First-principles data

[r²SCAN] rhombohedral yttrium oxyfluoride, substitutional K on the Y site (K_Y) (remark: the spin is unsure): K site-projected magnetic moment inside the PAW augmentation sphere, defect charge -1 = 0.00 μB